B-Gd2O3 / r2SCAN / vibrational contribution to the free energy at 50 K: 52 meV per atom / vibrational contribution to the free energy at 100 K: 50 meV per atom / vibrational contribution to the free energy at 200 K: 37 meV per atom / vibrational contribution to the free energy at 298 K: 16 meV per atom / vibrational contribution to the free energy at 600 K: -88 meV per atom / vibrational contribution to the free energy at 1000 K: -283 meV per atom
In2SiS3 [P-1] / r2SCAN+rVV10 / vibrational contribution to the free energy at 50 K: 35 meV per atom / vibrational contribution to the free energy at 100 K: 29 meV per atom / vibrational contribution to the free energy at 200 K: 4 meV per atom / vibrational contribution to the free energy at 298 K: -30 meV per atom / vibrational contribution to the free energy at 600 K: -176 meV per atom / vibrational contribution to the free energy at 1000 K: -427 meV per atom
olivine-type Mn2SiS4 / r2SCAN / vibrational contribution to the free energy at 50 K: 44 meV per atom / vibrational contribution to the free energy at 100 K: 41 meV per atom / vibrational contribution to the free energy at 200 K: 26 meV per atom / vibrational contribution to the free energy at 298 K: 2 meV per atom / vibrational contribution to the free energy at 600 K: -112 meV per atom / vibrational contribution to the free energy at 1000 K: -321 meV per atom
EuZnSbF [P4/nmm, No. 129] / r2SCAN / vibrational contribution to the free energy at 50 K: 24 meV per atom / vibrational contribution to the free energy at 100 K: 18 meV per atom / vibrational contribution to the free energy at 200 K: -6 meV per atom / vibrational contribution to the free energy at 298 K: -42 meV per atom / vibrational contribution to the free energy at 600 K: -196 meV per atom / vibrational contribution to the free energy at 1000 K: -460 meV per atom
Sc3Al5O12 [Ia-3d] / r2SCAN / vibrational contribution to the free energy at 50 K: 84 meV per atom / vibrational contribution to the free energy at 100 K: 83 meV per atom / vibrational contribution to the free energy at 200 K: 78 meV per atom / vibrational contribution to the free energy at 298 K: 67 meV per atom / vibrational contribution to the free energy at 600 K: 1 meV per atom / vibrational contribution to the free energy at 1000 K: -141 meV per atom
TlIO4 [I41/a, No. 88] / r2SCAN / vibrational contribution to the free energy at 50 K: 54 meV per atom / vibrational contribution to the free energy at 100 K: 49 meV per atom / vibrational contribution to the free energy at 200 K: 28 meV per atom / vibrational contribution to the free energy at 298 K: -1 meV per atom / vibrational contribution to the free energy at 600 K: -129 meV per atom / vibrational contribution to the free energy at 1000 K: -353 meV per atom
CuPt-ordered GaAlAs2 [R3m] / r2SCAN / vibrational contribution to the free energy at 50 K: 39 meV per atom / vibrational contribution to the free energy at 100 K: 36 meV per atom / vibrational contribution to the free energy at 200 K: 20 meV per atom / vibrational contribution to the free energy at 298 K: -6 meV per atom / vibrational contribution to the free energy at 600 K: -126 meV per atom / vibrational contribution to the free energy at 1000 K: -345 meV per atom
Sn2SiS4 [P21/c, No. 14] / r2SCAN+rVV10 / vibrational contribution to the free energy at 50 K: 39 meV per atom / vibrational contribution to the free energy at 100 K: 34 meV per atom / vibrational contribution to the free energy at 200 K: 14 meV per atom / vibrational contribution to the free energy at 298 K: -16 meV per atom / vibrational contribution to the free energy at 600 K: -148 meV per atom / vibrational contribution to the free energy at 1000 K: -382 meV per atom
CaCuO2 [Cmmm, No. 65] / r2SCAN / vibrational contribution to the free energy at 50 K: 55 meV per atom / vibrational contribution to the free energy at 100 K: 54 meV per atom / vibrational contribution to the free energy at 200 K: 44 meV per atom / vibrational contribution to the free energy at 298 K: 26 meV per atom / vibrational contribution to the free energy at 600 K: -69 meV per atom / vibrational contribution to the free energy at 1000 K: -251 meV per atom
GeO [Pmn21, No. 31] / r2SCAN+rVV10 / vibrational contribution to the free energy at 50 K: 54 meV per atom / vibrational contribution to the free energy at 100 K: 51 meV per atom / vibrational contribution to the free energy at 200 K: 38 meV per atom / vibrational contribution to the free energy at 298 K: 17 meV per atom / vibrational contribution to the free energy at 600 K: -87 meV per atom / vibrational contribution to the free energy at 1000 K: -281 meV per atom
HfNiGe [F-43m, No. 216] / r2SCAN / vibrational contribution to the free energy at 50 K: 34 meV per atom / vibrational contribution to the free energy at 100 K: 31 meV per atom / vibrational contribution to the free energy at 200 K: 15 meV per atom / vibrational contribution to the free energy at 298 K: -12 meV per atom / vibrational contribution to the free energy at 600 K: -136 meV per atom / vibrational contribution to the free energy at 1000 K: -360 meV per atom
Ba2SrB6O12 [R-3c] / r2SCAN / vibrational contribution to the free energy at 50 K: 105 meV per atom / vibrational contribution to the free energy at 100 K: 103 meV per atom / vibrational contribution to the free energy at 200 K: 93 meV per atom / vibrational contribution to the free energy at 298 K: 78 meV per atom / vibrational contribution to the free energy at 600 K: 1 meV per atom / vibrational contribution to the free energy at 1000 K: -150 meV per atom
YPt2Si2 [P4/nmm] / r2SCAN / vibrational contribution to the free energy at 50 K: 35 meV per atom / vibrational contribution to the free energy at 100 K: 31 meV per atom / vibrational contribution to the free energy at 200 K: 12 meV per atom / vibrational contribution to the free energy at 298 K: -17 meV per atom / vibrational contribution to the free energy at 600 K: -149 meV per atom / vibrational contribution to the free energy at 1000 K: -382 meV per atom
Y3In3TiTe8 [R-3m] / r2SCAN+rVV10 / vibrational contribution to the free energy at 50 K: 17 meV per atom / vibrational contribution to the free energy at 100 K: 9 meV per atom / vibrational contribution to the free energy at 200 K: -21 meV per atom / vibrational contribution to the free energy at 298 K: -63 meV per atom / vibrational contribution to the free energy at 600 K: -237 meV per atom / vibrational contribution to the free energy at 1000 K: -527 meV per atom
NbPd2 [Immm, No. 71] / r2SCAN / vibrational contribution to the free energy at 50 K: 28 meV per atom / vibrational contribution to the free energy at 100 K: 24 meV per atom / vibrational contribution to the free energy at 200 K: 5 meV per atom / vibrational contribution to the free energy at 298 K: -26 meV per atom / vibrational contribution to the free energy at 600 K: -163 meV per atom / vibrational contribution to the free energy at 1000 K: -405 meV per atom
Sr2FeUO6 [P21/c, No. 14] / r2SCAN+U / vibrational contribution to the free energy at 50 K: 51 meV per atom / vibrational contribution to the free energy at 100 K: 49 meV per atom / vibrational contribution to the free energy at 200 K: 36 meV per atom / vibrational contribution to the free energy at 298 K: 15 meV per atom / vibrational contribution to the free energy at 600 K: -89 meV per atom / vibrational contribution to the free energy at 1000 K: -285 meV per atom
BaNdCuO2(BO3) [P4bm, No. 100] / r2SCAN / vibrational contribution to the free energy at 50 K: 71 meV per atom / vibrational contribution to the free energy at 100 K: 69 meV per atom / vibrational contribution to the free energy at 200 K: 58 meV per atom / vibrational contribution to the free energy at 298 K: 39 meV per atom / vibrational contribution to the free energy at 600 K: -54 meV per atom / vibrational contribution to the free energy at 1000 K: -231 meV per atom
Ba2SrS3 [P-3m1, No. 164] / r2SCAN+rVV10 / vibrational contribution to the free energy at 50 K: 26 meV per atom / vibrational contribution to the free energy at 100 K: 21 meV per atom / vibrational contribution to the free energy at 200 K: -1 meV per atom / vibrational contribution to the free energy at 298 K: -35 meV per atom / vibrational contribution to the free energy at 600 K: -181 meV per atom / vibrational contribution to the free energy at 1000 K: -434 meV per atom
LaIr2As2 [P4/nmm, No. 129] / r2SCAN / vibrational contribution to the free energy at 50 K: 26 meV per atom / vibrational contribution to the free energy at 100 K: 21 meV per atom / vibrational contribution to the free energy at 200 K: -1 meV per atom / vibrational contribution to the free energy at 298 K: -34 meV per atom / vibrational contribution to the free energy at 600 K: -179 meV per atom / vibrational contribution to the free energy at 1000 K: -432 meV per atom
Lu(CH3ON)2(HCO2)3 [C2, No. 5] / r2SCAN / vibrational contribution to the free energy at 50 K: 185 meV per atom / vibrational contribution to the free energy at 100 K: 183 meV per atom / vibrational contribution to the free energy at 200 K: 175 meV per atom / vibrational contribution to the free energy at 298 K: 162 meV per atom / vibrational contribution to the free energy at 600 K: 100 meV per atom / vibrational contribution to the free energy at 1000 K: -23 meV per atom
Sc4V2O9 [P-3c1] / r2SCAN+U / vibrational contribution to the free energy at 50 K: 67 meV per atom / vibrational contribution to the free energy at 100 K: 66 meV per atom / vibrational contribution to the free energy at 200 K: 60 meV per atom / vibrational contribution to the free energy at 298 K: 46 meV per atom / vibrational contribution to the free energy at 600 K: -32 meV per atom / vibrational contribution to the free energy at 1000 K: -192 meV per atom
K3SbS3 [P213] / r2SCAN+rVV10 / vibrational contribution to the free energy at 50 K: 27 meV per atom / vibrational contribution to the free energy at 100 K: 21 meV per atom / vibrational contribution to the free energy at 200 K: -2 meV per atom / vibrational contribution to the free energy at 298 K: -37 meV per atom / vibrational contribution to the free energy at 600 K: -186 meV per atom / vibrational contribution to the free energy at 1000 K: -443 meV per atom
CuMnZrS4 [Imma, No. 74] / r2SCAN / vibrational contribution to the free energy at 50 K: 36 meV per atom / vibrational contribution to the free energy at 100 K: 33 meV per atom / vibrational contribution to the free energy at 200 K: 16 meV per atom / vibrational contribution to the free energy at 298 K: -11 meV per atom / vibrational contribution to the free energy at 600 K: -136 meV per atom / vibrational contribution to the free energy at 1000 K: -361 meV per atom
Bi5Ga3Cl12 [R-3c, No. 167] / r2SCAN+rVV10 / vibrational contribution to the free energy at 50 K: 24 meV per atom / vibrational contribution to the free energy at 100 K: 16 meV per atom / vibrational contribution to the free energy at 200 K: -13 meV per atom / vibrational contribution to the free energy at 298 K: -53 meV per atom / vibrational contribution to the free energy at 600 K: -219 meV per atom / vibrational contribution to the free energy at 1000 K: -499 meV per atom
K3GdSi2O7 [P63/mcm, No. 193] / r2SCAN / vibrational contribution to the free energy at 50 K: 69 meV per atom / vibrational contribution to the free energy at 100 K: 66 meV per atom / vibrational contribution to the free energy at 200 K: 53 meV per atom / vibrational contribution to the free energy at 298 K: 33 meV per atom / vibrational contribution to the free energy at 600 K: -65 meV per atom / vibrational contribution to the free energy at 1000 K: -249 meV per atom
Ba3W2O9 [R-3c] / r2SCAN / vibrational contribution to the free energy at 50 K: 59 meV per atom / vibrational contribution to the free energy at 100 K: 56 meV per atom / vibrational contribution to the free energy at 200 K: 41 meV per atom / vibrational contribution to the free energy at 298 K: 19 meV per atom / vibrational contribution to the free energy at 600 K: -87 meV per atom / vibrational contribution to the free energy at 1000 K: -284 meV per atom
w-AlN / r2SCAN / vibrational contribution to the free energy at 50 K: 99 meV per atom / vibrational contribution to the free energy at 100 K: 99 meV per atom / vibrational contribution to the free energy at 200 K: 96 meV per atom / vibrational contribution to the free energy at 298 K: 88 meV per atom / vibrational contribution to the free energy at 600 K: 36 meV per atom / vibrational contribution to the free energy at 1000 K: -85 meV per atom
Sm4N2S3 [C2/m, No. 12] / r2SCAN / vibrational contribution to the free energy at 50 K: 43 meV per atom / vibrational contribution to the free energy at 100 K: 40 meV per atom / vibrational contribution to the free energy at 200 K: 24 meV per atom / vibrational contribution to the free energy at 298 K: -1 meV per atom / vibrational contribution to the free energy at 600 K: -119 meV per atom / vibrational contribution to the free energy at 1000 K: -334 meV per atom
Ta4Ir5Sb5 [I-4, No. 82] / r2SCAN / vibrational contribution to the free energy at 50 K: 28 meV per atom / vibrational contribution to the free energy at 100 K: 24 meV per atom / vibrational contribution to the free energy at 200 K: 4 meV per atom / vibrational contribution to the free energy at 298 K: -27 meV per atom / vibrational contribution to the free energy at 600 K: -165 meV per atom / vibrational contribution to the free energy at 1000 K: -408 meV per atom
Y2MoO5 [Pnma, No. 62] / r2SCAN+U / vibrational contribution to the free energy at 50 K: 65 meV per atom / vibrational contribution to the free energy at 100 K: 64 meV per atom / vibrational contribution to the free energy at 200 K: 57 meV per atom / vibrational contribution to the free energy at 298 K: 42 meV per atom / vibrational contribution to the free energy at 600 K: -39 meV per atom / vibrational contribution to the free energy at 1000 K: -203 meV per atom
monoclinic Cr3Te4 / r2SCAN+rVV10 / vibrational contribution to the free energy at 50 K: 25 meV per atom / vibrational contribution to the free energy at 100 K: 20 meV per atom / vibrational contribution to the free energy at 200 K: -3 meV per atom / vibrational contribution to the free energy at 298 K: -37 meV per atom / vibrational contribution to the free energy at 600 K: -186 meV per atom / vibrational contribution to the free energy at 1000 K: -444 meV per atom
Ba2YGaTe5 [Cmc21, No. 36] / r2SCAN+rVV10 / vibrational contribution to the free energy at 50 K: 17 meV per atom / vibrational contribution to the free energy at 100 K: 9 meV per atom / vibrational contribution to the free energy at 200 K: -21 meV per atom / vibrational contribution to the free energy at 298 K: -63 meV per atom / vibrational contribution to the free energy at 600 K: -237 meV per atom / vibrational contribution to the free energy at 1000 K: -528 meV per atom